Calculated properties

arsenic vacancy near the interface between Al2O3 and Ga-terminated GaAs(001), 1.7 Å into the GaAs from interface 1, the upper cation-terminated (001) face of GaAs against Al2O3, site bonded to 4 Ga | hybrid DFT (HSE06) (remark: one site in one model; the defect moves or rebonds away from this site; this method missed its lab check) | 75As isotropic hyperfine interaction at the main spin-bearing atom, charge state -2 188.0 MHz
As on Ga's site near the interface of HfO2 on GaAs(110), 1.1 Å into the GaAs from interface 2, the lower (110) face of GaAs against HfO2, at a site bonded to 3 As + 1 O | hybrid DFT (HSE06) (remark: one site in one model; this method missed its lab check) | 75As isotropic hyperfine interaction at the main spin-bearing atom, charge state -1 330.1 MHz
In vacancy close to the In0.5Ga0.5As(110)/Al2O3 interface, d = 2.6 Å from interface 2 into In0.5Ga0.5As, bottom (110) face of In0.5Ga0.5As facing Al2O3, 4-fold As coordination | hybrid DFT (HSE06) (remark: one site in one model; the defect moves or rebonds away from this site; this method missed its lab check) | 75As isotropic hyperfine interaction at the main spin-bearing atom, charge state +2 295.2 MHz